MACE-MPA-0 (machine-learned potential) predicts that Au$_{3}$In (Pmmn, orthorhombic) ((001) in-plane biaxial strain of -0.75%) has a strain energy per atom of 0.469 meV atom⁻¹ and an avg. in-plane stress (+ = tension) of -0.530 GPa. SevenNet-l3i5 (machine-learned potential) predicts that MnAl (Pm$\bar{3}$m, cubic) ((111) in-plane biaxial strain of -1%) has a strain energy per atom of 2.098 meV atom⁻¹ and an avg. in-plane stress (+ = tension) of -2.696 GPa.